Calculated properties

| Formula | Symmetry | Case | Functional | Remark | Result |
|---|---|---|---|---|---|
| Ag2SiSe3 | P21/c | (010) surface, 3.4 Å film | HSE | - | surface energy γ 0.2 J/m2 |
| monoclinic Ga$_{4}$NP$_{2}$As | #8 | substitutional oxygen impurity at the phosphorus site (site 2 of 2), 1-in-8 replacement | r²SCAN | - | a 12.32 Å; length of lattice vector b 3.702 Å; lattice parameter c 6.378 Å; average distance from the impurity site to the 4 nearest atoms 2.192 Å; relative variation of the volume per atom -1.849 % |
| tetragonal Sr$_{2}$Rh$_{4}$Ga$_{3}$Sn | #115 | neutral tin-on-gallium antisite (4-fold site), 30 atoms per supercell | HSE | - | average DOS within approximately ±0.4 eV of the Fermi level 0.381 states/eV per atom |
| orthorhombic ZrMnP | #62 | (010) surface plane, 3.6 Å thick film | HSE | doubtful: it includes the strain energy of another functional's geometry | surface energy γ 2.0 J/m2 |
| monoclinic Pb$_{2}$HfTiO$_{6}$ | #8 | neutral missing lead atom (site 2 of 2), 30 atoms per supercell | r²SCAN | - | mean outward relaxation of the nearest neighbours around the defect 0.283 Å; largest displacement of a host atom 0.366 Å |
| Ge2SiC | Pm | Ga substituting for Si (next to 3 C), 1 in 6 | GFN1-xTB (tight binding) | - | average DOS within approximately ±0.4 eV of the Fermi level 0.164 states/eV per atom |
| Pd2CuAl3 | P-3m1 | (11-20) surface, 8.5 Å film | GGA-PBEsol | - | average DOS within approximately ±0.2 eV of the Fermi level 0.370 states/eV per atom |
| tetragonal Hf$_{2}$NbPd$_{9}$ | #123 | substitutional molybdenum impurity at the hafnium site, 1-in-4 replacement | OFR2 | doubtful: it includes the strain energy of another functional's geometry | substitution energy E$_{sub}$ 3.4 eV |
| tetragonal zirconium monosulfide | #129 | substitutional gold impurity at the zirconium site, 1-in-16 replacement | r²SCAN | - | a 3.593 Å; lattice parameter c 5.664 Å; average distance from the impurity site to the 6 nearest atoms 2.848 Å; relative variation of the volume per atom 1.609 % |
| orthorhombic La$_{2}$Cu$_{2}$O$_{5}$ | #55 | substitutional hafnium impurity at the copper site, 1-in-8 replacement | r²SCAN | - | a 5.567 Å; length of lattice vector b 10.47 Å; lattice parameter c 3.983 Å; average distance from the impurity site to the 4 nearest atoms 2.035 Å; relative variation of the volume per atom 4.407 % |
| Ir5Rh4 | Immm | - | GGA-PBEsol | - | K$_{0}$ 347 GPa |
| InGa2AlP4 | P3m1 | (11-20) surface, 9.8 Å film | BLYP+D3(BJ) | - | electron affinity χ 3.4 eV |